Calculated properties

crystal, symmetry, system, theory, remark, result
silver (Ag), "Fm-3m, No. 225", Ag-site Cu at the energy barrier top for 1/6[11-2] shear on (111), r²SCAN, not checked against measurements, "E_seg at the site nearest the fault plane, negative for binding 0.009 eV; minimum segregation energy among sites near the fault, negative if attractive 0.001 eV; change in fault energy per 1% of sites, estimated for a dilute random solid solution -0.2 mJ/m²"
aqueous cleavage of the Si-O bond of Si(CH2NH2)(OH)2-OSiH3 (a cluster model of a low-k film or a silane's monolayer) by water (helped by H3PO4), -, "associative pathway, 3 additional explicit waters, etchant concentration 1 mol/L", ωB97M-V/SMD//B3LYP-D4, this method missed its lab check, contribution of the gas-phase electronic energy to Δ‡G at T = 25 °C 89.8 kJ/mol; contribution of implicit solvation to the free energy of activation at 25 °C -41.2 kJ/mol; ZPE contribution to ΔG‡ at 25 °C -4.8 kJ/mol; thermal enthalpy part of the Gibbs energy barrier at 25 °C -4.3 kJ/mol; entropy term (-TΔS) of the free energy barrier at 25 °C 11.0 kJ/mol
gas-phase ion-pair formation e⁻ + NHEt → C2H5⁺ + NH⁻ + e⁻, -, parent molecule: ethylaminyl radical, r2SCAN-D4//ωB97X-D3(BJ), not checked against measurements, thermochemical threshold Eth(0 K) 11.20 eV
a-InGaZnO4 cooled at a rate of 3 × 10¹² K/s, -, "Zn atom (bonded to 3 O; to 4 O without the defect; 1.77 Å from the defect) at an O vacancy (charge 0; the missing O was bonded to 1 Ga and 3 Zn; nearest metals Ga at 1.6 Å, Zn at 1.8 Å, Zn at 1.8 Å, Zn at 3.1 Å and Ga at 3.4 Å)", r²SCAN, not checked against measurements; a learned potential made the glass; with the core hole its sign may differ, "ΔEB(Zn 1s, initial state) with respect to the pristine-film Zn average 1.03 eV; initial-state chemical shift of the Zn 1s XPS binding energy from the same atom's defect-free value 0.72 eV"
the aqueous cleavage of the Si-O bond of Si(OH)3-OTi(OH)3 (a cluster model of a silicate of Ti) by HF with H3O⁺, -, "3 further explicit waters, etchant at 1 mol/L, its parts already together, an alternative to the lowest path found, associative path", LC-ωPBE-D3(BJ)/SMD//B3LYP-D4, "this method missed its lab check; the metal has fewer neighbors than in many solids, so may react far more easily than its film; the metal may hold too few waters; forms with a further bridge, which can be much lower, were left out", largest free energy barrier at 25 °C measured from the reactants or any preceding minimum 46.4 kJ/mol
"Pca2₁ ZrO2 with 6.25% Er on cation sites, compensated by vacancies on 1.56% of O sites", -, "(111) thin film under 0% biaxial strain, one quasirandom Zr30Er2O63 supercell", r2SCAN+rVV10, not checked against measurements, cell length a 5.274 Å; lattice constant b 5.076 Å; lattice constant c 5.116 Å
"a-SiO2 (1 OH per 6 Si, Si36O75H6 supercell)", -, "one Kr atom, saddle point at a single cell's diffusion bottleneck, in an Si9O9 ring, centered 2.09 Å from the closest atom of the guest-free glass, closest contact d(Kr–O) = 2.74 Å", r2SCAN+rVV10, the glass is a bond-switching model, "ω_harm of the guest (highest mode, fixed host) 190 cm⁻¹; 2nd highest harmonic frequency of the guest (host atoms fixed) 110 cm⁻¹"
glassy Ga2O3, -, "Ga atom (bonded to 4 O; to 5 O without the defect; 2.66 Å from the defect) at interstitial H (charge +1; as a hydroxyl; nearest metals Ga at 2.4 Å, Ga at 2.4 Å, Ga at 2.7 Å, Ga at 2.7 Å and Ga at 2.7 Å)", LAK on r2SCAN geometries, such values missed their lab check; a learned potential made the glass, C_Q(⁷¹Ga) 18.7 MHz
amorphous indium-gallium oxide (3:1 In:Ga), -, "O atom (of a hydroxyl; neighbours In at 2.18 Å (which has 6 O), In at 2.21 Å (5 O), In at 2.24 Å (6 O); H at 0.988 Å; 0.99 Å from the defect) at interstitial H (charge +1; as a hydroxyl; nearest metals In at 2.5 Å, In at 2.6 Å, In at 2.8 Å, In at 2.9 Å and In at 2.9 Å)", HSE06 ΔSCF on r2SCAN geometries, "a learned potential made the glass; without the cell's charged background, about 0.2 eV higher per unit of positive charge", core-electron binding energy shift ΔCEBE of O 1s from the O mean in the defect-free film 1.77 eV
baddeleyite (zirconia), -, substitutional Ir on the Zr site, HSE, -, ZPL energy for electron capture by the 0 charge state 2.66 eV; Franck–Condon shift for electron capture at charge 0 0.84 eV; mean phonon energy Eph for capture of an electron by the 0 charge state 71 meV; lower-bound Huang-Rhys factor for capture of an electron by the defect with charge 0 11.9; classical electron capture barrier ΔEb (initial charge 0) 0.99 eV; luminescence band maximum for radiative capture of an electron by the defect with charge 0 1.82 eV
amorphous HfO2 with 6.7 OH/nm², -, "tetrakis(ethylmethylamido)hafnium adsorbed on a full inhibitor layer of aniline (bound by aniline + OH* → C6H6N* + H2O; 4.2 per nm²), supercell area of 1.19 nm²", r2SCAN+rVV10, not checked against measurements; crowded by its periodic images; one patch of a glass that a learned potential made, E_ads of the molecule (negative = bound) -0.83 eV
F atom loss from gaseous GeF2(OH)2 to form GeF(OH)2, -, -, CCSD(T)//ωB97X-D3(BJ), not checked against measurements, ΔE_diss(0 K) 5.55 eV
an adlayer of MoCp on Mo(321), -, 1.67 nm² cell, rev-vdW-DF2, "at best metastable in rev-vdW-DF2; a forced packing, past saturation", "work function of the adsorbate-covered surface at 5.4 per nm² 3.34 eV; adsorbate Bader charge, averaged over the adlayer, at 5.4 adsorbates/nm² -0.24 e"
corundum (alumina), -, "Zn interstitial, q = +2, defect density 1×10²⁰ cm⁻³, without phonon-carrier scattering, orientational average", PBEsol (partly with r2SCAN force constants) + T-matrix and Boltzmann transport, the same calculation in r2SCAN missed its lab check on dopants that give free carriers; the defect's scattering is probably a little low, suppression of the phonon thermal conductivity at 300 K 26 %; excess thermal resistivity at 300 K 9.5 m K/kW
"Ga/Ta co-substituted rutile TiO2 (1 Ga and 1 Ta per 16 f.u., each replacing one Ti)", -, "lowest arrangement found, stress-free, space group Fmmm, the ideal rutile cell's axes a ≤ b", r2SCAN+rVV10, not checked against measurements, a-axis length 4.592 Å; lattice parameter b 4.592 Å; lattice parameter c 2.960 Å; V per formula unit 31.20 Å³; maximum angular distortion of the unit cell from 90° 0.1 degrees
oxygen interstitial defect in amorphous In-Ga-Zn oxide of metal composition In:Ga:Zn = 5:1:6, -, "at a site where it rests at charge 0 as a peroxide ion, with O bonded to Zn at 1.97 Å, Zn at 1.99 Å, and O bonded to In at 2.15 Å, In at 2.24 Å", r²SCAN, "a learned potential made the glass; not checked against measurements, and a related check on crystals missed; the RPA puts such levels lower in energy; one site in one model", transition level (0/−2) below Ec 0.29 eV